Calculated properties

Q: What does r2SCAN give for hydrogen at the coincidence-lattice interface between Ru(0001) and the O-terminated (0001) face of α-quartz SiO2 (most favorable segregation site, 1 solute per 0.82 nm², supercell with 13:4 surface cells, rotation angle 13.9°, in-plane strains in SiO2 of -0.9% and -0.9%) (remark: an idealized interface, with no sites tried inside the SiO2)?
A: The d_min(H-Ru) at the H solute is 1.83 Å, the d_min(H-O) at the H solute is 2.51 Å, the QTAIM charge of the H solute is -0.22 e and the V_Voronoi of the H solute is 12.2 Å3.

Q: What does r2SCAN give for H at the Ru(0001)/TiN(001) coincidence interface (most favorable segregation site, 1 solute per 1.01 nm², supercell with 16:11 surface cells, rotation angle 4.3°, in-plane strains in TiN of 3.1% and -0.2%) (remark: an idealized interface, with no sites tried inside the TiN)?
A: The d_min(H-Ru) at the H solute is 1.89 Å, the QTAIM charge of the H solute is -0.21 e and the V_Voronoi of the H solute is 7.7 Å3.

Task: estimate the r2SCAN result for H interstitial at the coincidence-site-lattice interface between RuAl(110) and Si-terminated 3C-SiC(111) (most favorable segregation site, 1 solute per 1.64 nm², supercell with 13:20 surface cells, rotation angle 16.1°, in-plane strains in SiC of 0.8% and -1.3%) (remark: an idealized interface, with no sites tried inside the SiC).
Answer: d_min(H-Ru) at the H solute 1.72 Å, d_min(H-Al) at the H solute 1.92 Å, d_min(H-Si) at the H solute 2.22 Å, QTAIM charge of the H solute -0.39 e and V_Voronoi of the H solute 8.9 Å3